Computed values

PdSe2 (space group P63/mmc) was studied in RPA@r2SCAN, where its energy relative to the octahedral (1T) structure equals 294.8 meV/atom.